Relaxed structures from a DFT study of CH2CHC adsorbed on Al/Cu-terminated θ-CuAl2(101)

They can include metastable forms and reference structures, such as a clean host or a free molecule. Learned potentials proposed many of the starting structures, and made any amorphous part.

A slab (Al48C3Cu24H3), relaxed in rev-vdW-DF2 with the first 30 atoms held:
78
Lattice="12.0884 0 0 -3.0221 11.6434 0 0 0 22.5" pbc="T T F"
Al 3.979 2.763 6
Al 10.023 2.763 6
Al 0.957 6.644 6
Al 7.001 6.644 6
Al -2.065 10.525 6
Al 3.979 10.525 6
Cu 0 1.254 6.348
Cu 6.044 1.254 6.348
Cu 3.022 5.135 6.348
Cu 9.066 5.135 6.348
Cu 0 9.016 6.348
Cu 6.044 9.016 6.348
Al 0.957 3.626 6.696
Al 7.001 3.626 6.696
Al 3.979 7.507 6.696
Al 10.023 7.507 6.696
Al 0.957 11.388 6.696
Al 7.001 11.388 6.696
Al 2.065 1.235 7.896
Al 8.11 1.235 7.896
Al -0.957 5.116 7.896
Al 5.088 5.116 7.896
Al 2.065 8.997 7.896
Al 8.11 8.997 7.896
Cu 3.022 3.607 8.244
Cu 9.066 3.607 8.244
Cu 0 7.488 8.244
Cu 6.044 7.488 8.244
Cu 3.022 11.369 8.244
Cu 9.066 11.369 8.244
Al 5.036 2.055 8.571
Al 11.105 2.082 8.593
Al 2.075 5.976 8.618
Al 8.074 5.952 8.604
Al -0.997 9.837 8.58
Al 5.08 9.853 8.595
Al 7.01 3.543 9.683
Al 10.037 7.443 9.728
Al 0.943 11.322 9.742
Al 0.952 3.561 9.754
Al 4.016 7.481 9.762
Al 7.014 11.327 9.77
Cu 2.935 2.007 10.117
Cu 9.058 2.05 10.141
Cu 0.009 5.921 10.137
Cu 3.007 9.826 10.133
Cu 9.023 9.763 10.142
Cu 6.03 5.897 10.201
Al 0.904 0.457 10.518
Al 3.914 4.359 10.504
Al 10.04 4.417 10.471
Al 0.969 8.273 10.481
Al 7.039 0.523 10.555
Al 6.993 8.167 10.576
Al 4.932 1.804 11.595
Al 11.079 2.007 11.705
Al 2.021 5.937 11.709
Al -1.026 9.708 11.65
Al 5.032 9.761 11.658
Cu 5.904 4.02 11.849
Al 8.109 5.821 11.818
Cu 2.938 0.367 12.032
Cu 0.036 4.314 12.032
Cu 3.009 8.233 12.017
Cu 9.086 8.151 12.037
Cu 9.112 0.421 12.057
Al 1.653 2.498 12.337
Al -1.259 6.472 12.306
Al 4.729 6.523 12.332
Al 7.698 10.238 12.336
Al 1.645 10.305 12.337
Al 8.21 2.724 12.401
C 7.477 4.431 13.126
C 6.352 4.66 13.923
C 5.712 5.991 14.076
H 6.451 6.809 14.159
H 5.896 3.846 14.508
H 5.003 6.047 14.914

A slab (Al48C3Cu24H3), relaxed in rev-vdW-DF2 with the first 30 atoms held:
78
Lattice="12.0884 0 0 -3.0221 11.6434 0 0 0 22.5" pbc="T T F"
Al 3.979 2.763 6
Al 10.023 2.763 6
Al 0.957 6.644 6
Al 7.001 6.644 6
Al -2.065 10.525 6
Al 3.979 10.525 6
Cu 0 1.254 6.348
Cu 6.044 1.254 6.348
Cu 3.022 5.135 6.348
Cu 9.066 5.135 6.348
Cu 0 9.016 6.348
Cu 6.044 9.016 6.348
Al 0.957 3.626 6.696
Al 7.001 3.626 6.696
Al 3.979 7.507 6.696
Al 10.023 7.507 6.696
Al 0.957 11.388 6.696
Al 7.001 11.388 6.696
Al 2.065 1.235 7.896
Al 8.11 1.235 7.896
Al -0.957 5.116 7.896
Al 5.088 5.116 7.896
Al 2.065 8.997 7.896
Al 8.11 8.997 7.896
Cu 3.022 3.607 8.244
Cu 9.066 3.607 8.244
Cu 0 7.488 8.244
Cu 6.044 7.488 8.244
Cu 3.022 11.369 8.244
Cu 9.066 11.369 8.244
Al 5.059 2.078 8.613
Al 11.119 2.083 8.593
Al 8.094 5.946 8.587
Al 2.05 5.969 8.58
Al -1.002 9.839 8.591
Al 5.09 9.853 8.601
Al 0.977 3.584 9.742
Al 10.036 7.436 9.726
Al 7.008 3.562 9.773
Al 3.995 7.431 9.759
Al 0.942 11.319 9.756
Al 7.019 11.365 9.784
Cu 9.049 2.061 10.121
Cu -0.004 5.927 10.129
Cu 2.975 9.784 10.114
Cu 2.977 2.037 10.157
Cu 6.043 5.901 10.151
Cu 9.038 9.832 10.195
Al 6.9 0.557 10.447
Al 4.021 4.358 10.511
Al 10.068 4.359 10.498
Al 7.04 8.191 10.499
Al 0.945 8.255 10.501
Al 0.815 0.567 10.59
Al 2.057 5.881 11.629
Al 4.986 9.691 11.566
Al -1.007 9.758 11.644
Al 5.053 2.036 11.733
Al 8.077 5.837 11.68
Cu 8.823 0.35 11.902
Al 11.003 2.157 11.911
Cu 3.025 0.431 12.028
Cu 0.081 4.371 12.024
Cu 9.105 8.126 11.979
Cu 3.018 8.178 12.024
Cu 6.094 4.291 12.068
Al 1.674 2.557 12.337
Al -1.307 6.417 12.339
Al 4.695 6.396 12.344
Al 7.649 10.193 12.304
Al 1.652 10.274 12.334
Al 8.112 2.937 12.424
C 9.539 1.768 13.239
C 9.494 0.578 13.965
H 11.619 0.118 14.117
C 7.618 11.252 14.064
H 8.613 0.322 14.572
H 7.521 10.561 14.913
